Crystal, Method, Nearest-neighbor Pt distance at the lowest-energy site [Å], Elevation above the unadsorbed surface's outermost atom at the energetically lowest site [Å], Bader charge at the most stable site [e], "abs(μ_spin) on the adatom (Hirshfeld, lowest site) [μ_B]"
one adsorbed Au atom on an Pt(100) substrate, r2SCAN+rVV10, 2.68, 1.74, -0.02, 0.00